First-principles data

Formula & Space group & System & Theory & Remark & Result \\
\hline
MgBe2N2 & P-3m1 & - & r²SCAN & - & phonon cut-off frequency ν$_{max}$ 981 cm^-1; highest long-wavelength LO phonon frequency ω$_{LO}$ 981 cm^-1; DOS-weighted average phonon frequency ω$_{av}$ 562 cm^-1; Debye temperature from the mean lattice vibrational frequency 1079 K; maximum phonon gap width Δω$_{max}$ 0 cm^-1; E$_{ZPE}$ 104.6 meV atom⁻¹ \\
MgSnAs$_{2}$O$_{8}$ & C2/m & absolute temperature 300 K & r²SCAN & - & lattice contribution to the thermal conductivity along a within one grain of size 100 nm 5.0 W/m·K; b-axis κ$_{ph}$ within one 100 nm crystallite 8.0 W/m·K; phonon thermal conductivity in the c direction inside one 100 nm grain 4.5 W/m·K \\
C$_{4}$H$_{12}$BKO$_{12}$Sr & P1 & - & r2SCAN+rVV10 & - & convex hull distance ΔE$_{hull}$ 69 meV atom⁻¹; cohesive energy 4.66 eV per atom; theoretical density 2.30 g/cm3 \\
AgNa$_{3}$O$_{2}$ & Ibam & - & r²SCAN & - & α$_{e}$ 1.69; polaron binding energy E$_{pol}$ (electron) 88 meV; conduction-band polaron mass 0.94 m_0; Frohlich coupling strength for holes 2.07; E$_{bind}$ of the hole polaron 109 meV; h⁺ polaron eff. mass 1.4 m_0 \\
InPt$_{2}$Hf$_{2}$Sb & I$\bar{4}$2d & - & r2SCAN with spin–orbit coupling & The undoped crystal's own electrons and holes change the coefficient by 10 μV/K or more up to 10¹⁸ per cm³ at 900 K, and the second set's often at heavier doping and lower temperature too. Those values hang on the gap, and on giving electrons and holes the same relaxation time. HSE06 gives these bands a gap of 1.10 eV & conductivity-to-relaxation-time ratio (undoped, a direction, 600 K) 0.0013 ×10¹⁸ per Ω m s; conductivity-to-relaxation-time ratio (undoped, a direction, 900 K) 0.045 ×10¹⁸ per Ω m s; undoped electrical conductivity over relaxation time along the c axis at 600 K 0.0013 ×10¹⁸ per Ω m s; undoped electrical conductivity over relaxation time along the c axis at 900 K 0.043 ×10¹⁸ per Ω m s \\
Sn$_{2}$BaS$_{5}$ & Pccn & conduction electrons & HSE06 with spin–orbit coupling & - & thermopower at 600 K for a doping level of 1e+18 cm⁻³ -493 μV K⁻¹; thermopower at 600 K for a doping level of 1e+19 cm⁻³ -300 μV K⁻¹; thermopower at 600 K for a doping level of 1e+20 cm⁻³ -143 μV K⁻¹; thermopower at 600 K for a doping level of 1e+21 cm⁻³ -77 μV K⁻¹ \\
HoAsO$_{4}$ & I4$_{1}$/amd & valence-band holes & HSE06 & - & thermopower at 900 K for a doping level of 1e+18 cm⁻³ 874 μV K⁻¹; thermopower at 900 K for a doping level of 1e+19 cm⁻³ 676 μV K⁻¹; thermopower at 900 K for a doping level of 1e+20 cm⁻³ 477 μV K⁻¹; thermopower at 900 K for a doping level of 1e+21 cm⁻³ 279 μV K⁻¹ \\
InNi$_{2}$Er$_{4}$Ge$_{4}$ & C2/m & - & r²SCAN & - & superconducting Tc at mu* = 0.10 in the absence of 4f moments 0.00 K; superconducting Tc at mu* = 0.16 in the absence of 4f moments 0.00 K \\
Cs2YbCl4 & I4/mmm & - & r2SCAN+rVV10 & - & nearest-neighbour bond length d(Yb–Cl) 2.66 angstrom; nearest-neighbour bond length d(Cs–Cl) 3.40 angstrom \\
Cu$_{4}$Y$_{3}$Si$_{4}$ & Immm & - & r²SCAN & - & plasma frequency ω$_{p}$ 3.1 eV; root-mean-square Fermi velocity 0.57 ×10⁶ m/s; N(E$_{F}$) for both spins 0.19 per eV per atom; Eliashberg coupling constant λ 0.17; λ$_{tr}$ 0.18; λ$_{tr}$-weighted median phonon energy 19 meV \\
InBi$_{2}$Se$_{4}$ & R$\bar{3}$m & - & PBEsol with spin–orbit coupling & - & highest phonon energy ħω_max 20 meV \\
ordered Ba$_{0.5}$Ca$_{0.5}$As & P$\bar{6}$m2 & - & r2SCAN+rVV10 & - & formation energy per atom -1.30 eV per atom \\